Q: What does HSE06 (relaxed in HSE06) give for interstitial H in a non-crystalline In-Ga-Sn mixed oxide (In:Ga:Sn = 4:1:1 by moles of metal) (155-atom sample no. 2, Fermi level at the conduction band minimum, against ½H2) (remark: a learned potential made the glass; the activation energy is too high, to judge by measurements on In-Ga-Zn oxides)?
A: The formation plus migration energy for long-range diffusion, from the lowest-energy site, charge state +1 is -0.16 eV.

Q: What does r2SCAN give for interstitial H in amorphous InGaZnO4 of low density (5.53 g/cm³) (168-atom sample no. 2, Fermi level at the conduction band minimum, against ½H2) (remark: a learned potential made the glass; the activation energy is too high, to judge by measurements)?
A: The formation plus migration energy for long-range diffusion, from the lowest-energy site, charge state +1 is 0.12 eV.